In3BN4 in P-43m
functional: GFN1-xTB (tight binding)
remark: without LO-TO splitting
highest zone-center phonon: 661 cm-1

Nb3Cr in P4/mmm
functional: optPBE-vdW
remark: without LO-TO splitting
highest zone-center phonon: 262 cm-1